1. two-atom system of uncharged Rh and Bi in free space, lowest-energy state found, zero impact parameter, as a function of c.m. collision energy: scalar-relativistic ωB97M-V (remark: not checked against measurements; lacks spin-orbit coupling, which matters here) closest-approach distance at 1 eV 2.006 angstrom, closest-approach distance at 3 eV 1.911 angstrom, closest-approach distance at 10 eV 1.745 angstrom, closest-approach distance at 30 eV 1.539 angstrom, closest-approach distance at 100 eV 1.270 angstrom
2. a-TiO<sub>2</sub> (4.1 OH/nm²), reaction MoCl5 → MoCl4* + Cl* at a full inhibitor layer of acetic acid (bound by AcOH + OH* → C2H3O2* + H2O; 4.1 per nm²), 1.46 nm² supercell: r2SCAN+rVV10 (remark: one patch of a glass that a learned potential made) reacting Mo-O distance at the transition state 1.76 angstrom, reacting Cl-Ti distance at the transition state 2.26 angstrom, reacting Mo-Cl distance at the transition state 3.36 angstrom, reacting O-Ti distance at the transition state 2.17 angstrom
3. AlO* + * → Al* + O* on Mo(321), with * a surface site: r2SCAN+rVV10//rev-vdW-DF2 (remark: the same calculation in rev-vdW-DF2 missed its lab check) activation energy (E<sub>a</sub>) relative to the adsorbed reactant state 0.85 eV
4. reaction Mo(C<sub>6</sub>H<sub>6</sub>)<sub>2</sub>(g) + 4 SiH<sub>3</sub>Cl(g) → MoSi<sub>2</sub>(s) + 2 C<sub>6</sub>H<sub>6</sub>(g) + 2 SiCl<sub>2</sub>(g) + 6 H<sub>2</sub>(g), per Mo(C<sub>6</sub>H<sub>6</sub>)<sub>2</sub> consumed: r2SCAN+rVV10//rev-vdW-DF2 (remark: this method missed its lab check, putting depositions too far uphill) ZPE-uncorrected reaction energy (electronic energies only) 0.01 eV, Gibbs free energy of reaction at 200 °C and 1 bar partial pressure of each gas -3.15 eV, Gibbs free energy of reaction at 300 °C and 1 bar partial pressure of each gas -3.75 eV, Gibbs free energy of reaction at 400 °C and 1 bar partial pressure of each gas -4.36 eV
5. one Ti atom on free-standing monolayer 1H-WS2 with two neighbouring S vacancies in the upper face, where it lands from above, in a periodic sheet of 79 atoms: HSE06+rVV10 on r2SCAN+rVV10 geometries highest occupied level relative to vacuum on the atom side -5.73 eV, LUMO level, with the atom-side vacuum level as zero -4.12 eV
6. SiHCl<sub>3</sub> bound to hydroxylated monoclinic ZrO<sub>2</sub>(-111), areal density of bridging OH 4.5/nm², coverage 0.75 per nm², reacted: split into SiHCl2 (on O and Zr) and Cl (on Zr), 1 Si-Cl bond opened: r2SCAN+rVV10 (remark: not checked against measurements; other products may be lower) reactive adsorption energy from the gas (negative if exothermic) -2.29 eV
7. amorphous-phase InGaZnO<sub>4</sub>, O atom (neighbours Zn at 1.86 Å (which has 3 O), In at 2.04 Å (5 O), In at 2.10 Å (5 O); 3.3 Å from the defect) at an O vacancy (charge +2; the missing O was bonded to 2 In and 1 Ga; nearest metals In at 2.3 Å, Ga at 2.9 Å, In at 3.0 Å, Ga at 3.7 Å and Ga at 3.8 Å): r2SCAN ΔSCF (remark: not checked against measurements; a learned potential made the glass; without the cell's charged background, about 0.2 eV higher per unit of positive charge) ΔE<sub>B</sub>(O 1s) with respect to the pristine-film O average -0.14 eV
8. H-terminated Ge(110) except at the reaction site, reaction SiH2Cl2(g) → SiH2Cl* + Cl* (dissociative adsorption) at two bonded surface atoms (bare Ge and bare Ge), 1.36 nm² surface cell: transition-state theory on HSE06-D3(BJ)//r2SCAN+rVV10 (remark: r2SCAN+rVV10 missed its lab check on barriers) log₁₀ of the rate of crossing the barrier from the gas, per free site, in s⁻¹, at p = 1 Torr and T = 300 °C 0.9, log₁₀ of the rate of crossing the barrier from the gas, per free site, in s⁻¹, at p = 1 Torr and T = 400 °C 1.0, log₁₀ of the rate of crossing the barrier from the gas, per free site, in s⁻¹, at p = 1 Torr and T = 500 °C 1.0, lg(k/s⁻¹), adsorbed state → TS, at 300 °C 7.8, lg(k/s⁻¹), adsorbed state → TS, at 400 °C 8.4, lg(k/s⁻¹), adsorbed state → TS, at 500 °C 8.8
9. AlH3F adsorbed on Ir(111): rev-vdW-DF2 (remark: a bond is so stretched that an adsorbate may be little more than its pieces) smallest bond length between Al of the adsorbate and Ir of the surface 2.47 angstrom, smallest bond length between H of the adsorbate and Ir of the surface 1.63 angstrom, d_Al–F of the adsorbed species 1.65 angstrom
10. anatase TiO2, (001) film strained 50% of the way to the lattice of SrVO3, space group I41/amd, the ideal anatase cell's axes a ≤ b: PBEsol on r2SCAN+rVV10 geometries (remark: not checked against measurements) site-averaged aa component of the Ti Born effective charge tensor 6.55 e, ⟨Z*<sub>bb</sub>⟩ of Ti 6.55 e, avg. Ti Born effective charge (BEC, cc component) 5.78 e, site-averaged aa component of the O Born effective charge tensor -3.27 e, ⟨Z*<sub>bb</sub>⟩ of O -3.27 e, avg. O Born effective charge (BEC, cc component) -2.89 e
11. gallium arsenide, B-on-As substitution, charge -2, atom: B with 4 Ga at 2.08 Å, part of the defect: HSE06 ΔSCF on r2SCAN geometries (remark: such values missed their lab check, which had only other elements; one k-point can split like atoms by about 0.3 eV) B 1s core-level shift with respect to B_Ga in the 0 charge state -3.32 eV
12. β-Si3N4 (P63/m), interstitial Al: DD-RSH-CAM (remark: a lower state may be missing; the guest may have taken a host atom's site; this method missed its lab check) ε(+/0) − E<sub>v</sub> 3.81 eV, E<sub>c</sub> − ε(+/0) 3.08 eV, ε(0/-) − E<sub>v</sub> 4.86 eV, E<sub>c</sub> − ε(0/-) 2.02 eV, ε(-/3-) − E<sub>v</sub> 5.72 eV, E<sub>c</sub> − ε(-/3-) 1.16 eV